Computed values

Formula, Symmetry, Theory, Remark, Energy of mixing from Ag2CdSnS3Se and Ag2CdSnTe3Se in the Cm structure [meV/atom]
Ag2CdSnTe2SSe, P1, LDA, doubtful: it includes the strain energy of another functional's geometry, 5.935